Computed values

1. dmitryivanovite (Al2CaO4): r2SCAN shifted to the HSE06 gap onset of direct absorption at 1 per μm 6.64 eV, theoretical onset above band gap 0.38 eV, onset of direct absorption at 10 per μm 7.35 eV, direct absorption at 589 nm 0.00 per μm, efficiency of an ideal solar cell 0.5 μm thick by direct absorption 0.0 %